Calculated properties

With derived from Berry phases for the Born charges (r2SCAN+U), we obtain for NaGdTiO4 (#57) a largest principal value of Z*(Ti) of 5.44 e. Calculations on Ra2MnTiO5 (#46) with derived from Berry phases for the Born charges (r2SCAN+U) yield a largest principal value of Z*(Ti) of 5.62 e.